DFT results

When NbMo2B4 (Immm) is calculated with DFT-r2SCAN, the magnitude of the Mo quadrupole coupling constant is 1.84 MHz and the highest NQR transition frequency for Mo is 0.552 MHz.

We ran DFT-r2SCAN on V3AlC (Pnma) and found that its magnetic moment per atom is 0.00 μ_B/atom.

We ran DFT-r2SCAN on YScTeSe (R3m) and found that its ε2^inter(3 eV) is 5.7 and its ε2^inter(5 eV) is 7.3.

We ran DFT-r2SCAN on TlSr2AtO6 (R3) and found that its volume per atom is 15.5 Å3/atom.

When HfTa2Sn (P21/m) is calculated with DFT-r2SCAN, the density of states at the Fermi level with spin-orbit coupling is 0.60 per eV per atom.

When CsAcGeS4 (P21/m) is calculated with r2SCAN+rVV10 shifted to the HSE06 gap, the static refractive index n(0) is 2.14, the high-frequency relative permittivity is 4.57, the optical constant n at 589 nm is 2.21, the Δn (long-wavelength limit) is 0.065, the birefringence at 589 nm is 0.078 and the Abbe coefficient is 21.

When Ca3YMn3O3(BO3)4 (Pm) is calculated with r2SCAN+U, the mean Ca Bader volume is 11.9 Å^3, the mean Y Bader volume is 12.6 Å^3, the mean Mn Bader volume is 7.8 Å^3, the mean B Bader volume is 1.6 Å^3 and the mean O Bader volume is 13.9 Å^3.

When Rb2LiMnH6 (P-3m1) is calculated with DFT-r2SCAN, the magnetic polarization J is 0.16 T.